Si at the Σ17 (530)[001] STGB in bcc W, one solute atom per 0.88 nm² by r2SCAN meta-GGA (remark: this method missed its lab check) => solute segregation energy to the lowest-energy site from a substitutional site in bulk W (negative if bound) -1.32 eV